Calculated properties

When a KNaCdSnS4(100) slab (I-4) (slab thickness = 10.5 Å) is calculated with SCAN+rVV10, the ionization potential is 6.2 eV. We ran BLYP on the (11-20) surface of MgCd2Zn2Se5 (R3m) (6.2 Å film) and found that its ionization potential is 5.5 eV.